With r2SCAN, we obtain for a (010)-oriented surface of Zr3ZnGa3 (space group Cmcm) a work function of 3.9 eV.